Calculations on KSH [P21/m, monoclinic] with r²SCAN yield an elastic tensor component C46 of 1.3 GPa.

With r²SCAN shifted to the HSE06 gap, we obtain for TlRaIO6 [P312, trigonal] an ordinary-ray index of refraction at a wavelength of 589 nm of 1.94 and a refractive index along the c axis at 589 nm of 1.86.

With r²SCAN+rVV10, we obtain for Sr6Cu3P5 [P42mc] a m_e* in the ab plane of 1.2 m₀ and an electron mass parallel to the c-axis of 0.49 m₀.

With r²SCAN+rVV10, we obtain for Ba2Au2Bi3 [C2/m, monoclinic] a lightness in the CIE L*a*b* color space of 78, an a* (CIELAB colour) of 0.00, a b* value of 4 and a C* (CIELAB color) of 4.

Calculations on HfZr3BN3 [Pm-3m] with r²SCAN yield a ⟨q_Bader⟩(Hf) of 2.13 e, a ⟨q_Bader⟩(Zr) of 1.87 e, a ⟨q_Bader⟩(B) of -1.90 e and a ⟨q_Bader⟩(N) of -1.94 e.

With r²SCAN, we obtain for Ag2Cu3F8 [C2/m] an energy above the hull (EAH) of 66 meV per atom, a cohesion energy of 3.45 eV/atom and a crystal density of 5.21 g/cm3.

With r²SCAN, we obtain for marcasite-type MnSb2 [Pnnm] a volume dependence of the magnetic moment, ∂ln m/∂ln V of 0.89 and a K of 50.7 GPa.

Calculations on C28H26N4O10S2 [P-1, triclinic] with r²SCAN+rVV10 yield a S-site V_zz of 16.0 ×10²¹ V/m², an electric field gradient asymmetry η at the sulfur nucleus of 0.70, a magnitude of the S quadrupole coupling constant of 26.8 MHz and a S NQR frequency ν_NQR (highest line) of 14.4 MHz.